First-principles data

* monoclinic Mn16Rh15GaSi16 (Cm): DFT-r2SCAN maximum local magnetic moment 3.78 μ_B, μ_0M 1.04 T, modulus of the electron spin polarization P(E_F) 39 %, E(lowest non-FM order) − E(FM) 9 meV per magnetic atom
* tetragonal Ni4Cu4Zn (I4/mmm): DFT-r2SCAN atomic volume 11.1 Å³ per atom
* monoclinic La2NiTiO6 (P2_1/c), (010) face: HSE06, as a correction to r2SCAN+U+rVV10 ionization energy I from DFT-HSE06 6.77 eV, EA (HSE06, most stable surface) 2.24 eV
* alumotantite (AlTaO4), Al interstitial: r2SCAN, against HSE06's band edges distance of the deepest charge transition level from the closer band edge 0.85 eV
* hexagonal TmFe6Sn6 (P6/mmm): DFT-r2SCAN rigidity modulus 65 GPa, Young's modulus 162 GPa
* tetragonal AgZn2InS4 (I-4), (103) face: DFT-r2SCAN surface formation energy 0.57 J/m^2
* trigonal Cs24Pr8InSb15O48 (P3m1): DFT-r2SCAN volumetric mass density 5.17 g/cc, ΔE vs. competing phases 17 meV per atom
* wurtz-stannite Ag2CdGeS4: DFT-r2SCAN r2SCAN high-frequency relative permittivity 6.28
* monoclinic Ag2Ga2Te3S (C2), (001) face: r2SCAN+rVV10 surface formation energy 0.46 J/m^2
* trigonal Hg4Se3S (P3_221), (10-10) face: r2SCAN+rVV10 surface formation energy 0.32 J/m^2
* rhombohedral SmBiTe3 (R3m): HSE06+D3 atomic volume 32.7 Å³ per atom
* tetragonal BiIn4Te3 (I4/mmm), N interstitial: r2SCAN+rVV10 binding energy for single-N insertion -1.53 eV, relaxation volume Ω_rel of an interstitial nitrogen atom 9.9 Å3, change in total magnetic moment of the cell on adding one N atom 0.00 μ_B
* trigonal Ti2SnO6 (P-31m): DFT-r2SCAN elongation of the equilibrium crystal shape 1, particle flatness (Wulff model) 1.22, area fraction of the dominant facet family in the Wulff shape 72 %, weighted surface energy γ̄ (Wulff shape) 0.99 J/m^2, E_f of a 5 nm nanoparticle -2.709 eV atom⁻¹, equilibrium crystal shape (ECS) sphericity Ψ 0.925
* monoclinic AgAuTe (C2/m), (110) face: DFT-r2SCAN E_vac − E_F 5.04 eV
* orthorhombic ScZr2Sn (Cmcm), (010) face: DFT-r2SCAN E_vac − E_F 3.75 eV
* L12 La3In, (111) face: DFT-r2SCAN E_vac − E_F 3.13 eV
* tetragonal Ba3Ni2O6 (I4/mmm): DFT-r2SCAN compression modulus 104 GPa
* n = 2 Ruddlesden–Popper Sr3Ti2O7, (110) face: r2SCAN+rVV10 surface formation energy 1.29 J/m^2
* orthorhombic PrScO3 (Pnma): DFT-HSE06 (remark: 4f levels left out) calculated energy band gap 6.11 eV; vs expt.: band gap = 4.74 eV
* triclinic Sc4Ti3O12 (P-1), gap: HSE06, wavelength: 589, thickness: 500: r2SCAN with independent particles and HSE06's gap, where absorption reaches 1 per μm E(α = 1 μm⁻¹) 4.63 eV
* orthorhombic Y2Ta3Ge4 (Pnma): DFT-r2SCAN atomic volume 18.6 Å³ per atom
* tetragonal Mn2Pd9Tl (P4/mmm), (001) face: DFT-r2SCAN surface formation energy 1.16 J/m^2
* triclinic YMoN2 (P-1): DFT-r2SCAN compression modulus 202 GPa
* triclinic Sr7GaTi6Ir2O24 (P1): DFT-r2SCAN volumetric mass density 6.04 g/cc, ΔE vs. competing phases 68 meV per atom, energy of cohesion 6.09 eV atom⁻¹